First-principles data

Compound & Symmetry & System & Theory & Remark & Result \\
\hline
Co2GaIr (110) surface & F-43m & 4.1 Å film & PBEsol+SOC & - & D(E) averaged from about 0.2 eV below to about 0.2 eV above EF 1.383 states/eV per atom; maximum atom-resolved spin moment 1.871 μB; maximum absolute m_orb over all atomic sites 0.116 μB \\
Nb4B2SnGe & P-6m2 & neutral O interstitial, 32-atom cell & r2SCAN & - & D(E) averaged from about 0.4 eV below to about 0.4 eV above EF 0.422 states/eV per atom \\
F6GaY (001) surface & Fm-3m & 4.1 Å film & PBEsol & - & theoretical smallest direct gap 4.528 eV \\
D03 Mg3Tb & - & - & OFR2 & doubtful & D(E) averaged from about 0.2 eV below to about 0.2 eV above EF 2.006 states/eV per atom; mean Fermi velocity ⟨vF⟩ 1.327 10⁵ m/s; electron spin polarization in an energy window around EF -79.58 % \\
rock salt silver monofluoride (001) surface & Fm-3m & 7.3 Å film & LDA & doubtful: it includes the strain energy of another functional's geometry & surface energy γ 0.49 J/m^2 \\
CuGa3Pd4Y2 & C222 & - & TM & - & D(E) averaged from about 0.4 eV below to about 0.4 eV above EF 0.526 states/eV per atom \\
Sc3CuZn3Si2 & P31m & neutral Zn-on-Si antisite, 27-atom cell, from the pure elements & MACE-MPA-0 (machine-learned potential) & - & formation energy 0.97 eV \\
Ta2W3 & R-3m & - & r2SCAN+SOC & - & D(E) averaged from about 0.4 eV below to about 0.4 eV above EF 0.486 states/eV per atom \\
AlFe2 (001) surface & I41/amd & 16.7 Å film & PBEsol+DMFT & - & maximum long-time d-shell magnetic moment in the paramagnetic phase 1.848 μB; maximum instantaneous local moment of a d shell 2.304 μB \\
GaOZr3 (100) surface & Cmcm & 3.5 Å film & r2SCAN & - & workfunction 3.50 eV \\
PtS4Se4Sn3 & Pm & Sb incorporated on the Sn sublattice (next to 3 S and 3 Se), 1 in 6 & r2SCAN+D3(BJ) & - & substitution energy 1.22 eV \\
BaInPdSn2 & - & (100) surface slab, about 10 Å thick (on the ordered crystal's own axes), with Cd for the outermost In & HSE12s+SOC & - & workfunction 3.62 eV \\
Al2CoNi2 & I4/mmm & - & PBEsol & doubtful & D(E) averaged from about 0.2 eV below to about 0.2 eV above EF 0.510 states/eV per atom \\
Rb2Hg2SnI4 & I4/mmm & (101) surface, 12.5 Å film & r2SCAN & - & E_vac − E_CBM 3.92 eV \\
Y4Cd2MgZnAs4O4 & I-42m & - & M06-HF & - & theoretical E_gap 5.81 eV \\
Ge2N8SiZr3 & Imm2 & neutral vacant N site (next to 1 Ge and 3 Zr), 28-atom cell, from the pure elements & TM & doubtful: it includes the strain energy of another functional's geometry & formation energy 2.32 eV \\
Ca3CuN2O (110) surface & P4/mmm & 7.4 Å film & r2SCAN & - & surface energy γ 0.74 J/m^2 \\
Au2CuZn4 (0001) surface & R-3m & 20.4 Å film & HSE06 & - & theoretical E_gap 0.00 eV \\
Al12W & Im-3 & Sb incorporated on the W sublattice, 1 in 4 & r2SCAN & doubtful & substitution energy 3.64 eV \\
Al2Pd5U & Fmmm & neutral H in an interstitial position, 32-atom cell, from the pure elements & SevenNet-0 (machine-learned potential) & - & formation energy -0.03 eV \\
ClSbSe & - & I incorporated on the Cl sublattice in a sheet, 1 in 12 & MS1 & doubtful: it includes the strain energy of another functional's geometry & substitution energy 0.52 eV \\
HfTaNb2Ni4Si8 & I4mm & - & r2SCAN & doubtful: it includes the strain energy of another functional's geometry & E_mix (ref. HfNbNi2Si4 and TaNbNi2Si4, both P4mm) 2.846 meV per atom \\
Cu4InPd & F-43m & neutral H in an interstitial position, 24-atom cell & HISS & - & D(E) averaged from about 0.4 eV below to about 0.4 eV above EF 0.228 states/eV per atom \\
moncheite (platinum ditelluride) & - & Sn incorporated on the Te sublattice, 1 in 18 & PBEsol & - & D(E) averaged from about 0.4 eV below to about 0.4 eV above EF 0.352 states/eV per atom \\